DFT results

non-crystalline In-Zn oxide of metal composition In:Zn = 1:5, Zn atom (bonded to 4 O; 3.00 Å from the defect) at interstitial H (charge -1; as H on metal; nearest metals Zn at 1.6 Å, Zn at 1.9 Å, Zn at 2.1 Å, Zn at 3.0 Å and Zn at 3.1 Å) | LAK on r2SCAN geometries (remark: such values missed their lab check; a learned potential made the glass; usually not the lowest form at this charge; the sign means little, as η is near 1) | electric quadrupole interaction constant C_Q(⁶⁷Zn) -11.5 MHz